First-principles data

According to rev-vdW-DF2, cyclo[CCHCHCHCHCH] adsorbed on the mixed Si/Ti termination of C54-TiSi$_{2}$(131), axes labelled a < b < c (remark: this method missed its lab check) has a formation energy relative to CH$_{4}$(g) and H$_{2}$(g) of 5.25 eV.
At the HISS level, O-vacancy defect near the interface of an amorphous ZrO$_{2}$ film on amorphous SiO$_{2}$ (3.0 Å into the amorphous ZrO$_{2}$ from interface 2, site bonded to 4 Zr, E$_{F}$ at the VBM of amorphous ZrO$_{2}$, vs. O$_{2}$ molecules) (remark: one site in one model; not checked against measurements) shows a defect formation energy E$_{f}$ for q = +1 of 1.20 eV and a defect formation energy E$_{f}$ for q = 0 of 6.27 eV.
At the HISS level, O_i near the a-Al$_{2}$O$_{3}$/a-In$_{3}$GaZn$_{2}$O$_{8}$ interface (3.4 Å into the amorphous In3GaZn2O8 from interface 2, bonded to 1 In + 1 O + 1 Zn at charge 0, bonded to 1 In + 2 Zn at charge -2, Fermi level at the VBM of amorphous In3GaZn2O8, against O2 molecules) (remark: one site in one model; not checked against measurements) shows a defect formation energy E$_{f}$ for q = 0 of 0.40 eV and a defect formation energy E$_{f}$ for q = -1 of 2.87 eV.
At the hybrid DFT (HSE06) level, nitrogen substituting for oxygen near the interface of amorphous Al$_{2}$O$_{3}$ on amorphous InGaZnO$_{4}$ (2.6 Å into the amorphous Al2O3 from interface 2, at a site bonded to 2 Al, Fermi level at the VBM of amorphous InGaZnO4, against N2 molecules and O2 molecules) (remark: one site in one model; not converged with the cell's size; its depth differs with its charge; not checked against measurements) shows a defect formation energy E$_{f}$ for q = +3 of 1.43 eV and a defect formation energy E$_{f}$ for q = +2 of 1.95 eV.
At the DFT (r2SCAN) level, an O vacancy in the near-interface region of crystalline monoclinic HfO$_{2}$(001) on amorphous SiO$_{2}$ (0.8 Å into the monoclinic HfO2 from interface 2, at a site bonded to 2 Hf, Fermi level at the VBM of monoclinic HfO2, against O2 molecules) (remark: one site in one model; a lower state of another sort isn't counted; not checked against measurements) shows a defect formation energy E$_{f}$ for q = +2 of 0.34 eV.
At the rev-vdW-DF2 level, SiHCl2 adsorbed on Ni/Si-terminated NiSi(111) precovered with 1.9 Me-amd per nm² (1.54 nm² cell, Me-amd: N,N'-dimethylacetamidinate) (remark: this method missed its lab check on clean surfaces; the layer rearranges into a higher form than its reference, and a lower one may exist; the search may have missed a lower arrangement of the layer) shows a ΔE$_{form}$ with HCl, SiH$_{4}$ and H$_{2}$ gases as the energy reference of -2.76 eV.
According to r²SCAN+rVV10, S_O near the a-HfO$_{2}$/monolayer MoS$_{2}$ interface (0.9 Å into the amorphous HfO2 from interface 2, at a site bonded to 3 Hf, Fermi level at the VBM of monolayer MoS2, against orthorhombic S8 and O2 molecules) (remark: one site in one model; includes a wider rearrangement of the stack; not converged with the cell's size; an unsure charge correction; not checked against measurements) has a defect formation energy E$_{f}$ for q = +6 of -3.76 eV.
According to rev-vdW-DF2, CH$_{3}$CHI on Cl/Rh(111) at an Cl precoverage of 6.0 atoms/nm² (1.01 nm² of surface per periodic cell) (remark: this method missed its lab check on clean surfaces) has a ΔE$_{form}$ with CH$_{4}$, HI and H$_{2}$ gases as the energy reference of 0.84 eV.
According to hybrid DFT (HSE06), F_i near the SiO$_{2}$/Si(001) interface in model 2 (1.3 Å deep on the Si side of interface 1, 2 Si bonds for q = +1, 1 Si bonds for q = -1, E$_{F}$ = E$_{VBM}$(Si), μ from F$_{2}$ molecules) (remark: one site in one model; not checked against measurements) has a defect formation energy E$_{f}$ for q = +1 of -3.90 eV.
At the HISS level, interstitial O in amorphous InGaZnO4 (at a site where it rests at charge 0 as a peroxide ion, with O bonded to Ga at 2.00 Å, Zn at 2.28 Å, and O bonded to Ga at 1.93 Å, Zn at 2.14 Å, In at 2.43 Å, Fermi level at the conduction band minimum, against ½O2) (remark: a learned potential made the glass; not checked against measurements, and a related check on crystals missed; a single hole may be bound too weakly; one site in one model) shows an E^f (q = -1) of -0.48 eV.
At the HISS level, the oxygen vacancy (V_O) close to the interface of arsenic-terminated GaAs(001) with Al$_{2}$O$_{3}$ (4.0 Å into the amorphous Al2O3 from interface 1, the upper As-terminated (001) face of GaAs against Al2O3, at a site bonded to 3 Al, Fermi level at the VBM of GaAs, against O2 molecules) (remark: one site in one model; not converged with the cell's size; not checked against measurements) shows a defect formation energy E$_{f}$ for q = +1 of 5.52 eV and a defect formation energy E$_{f}$ for q = 0 of 5.21 eV.
According to hybrid DFT (HSE06), interstitial Si near the interface of HfO2/SiO2 on Si(001) (1.3 Å into the amorphous HfO2 from interface 2, the first interface of SiO2 with HfO2, bonded to 1 Hf + 3 O at charge +2, bonded to 3 O + 1 Si at charge 0, Fermi level at the VBM of Si, against Si) (remark: one site in one model; not checked against measurements) has a defect formation energy E$_{f}$ for q = 0 of 2.75 eV.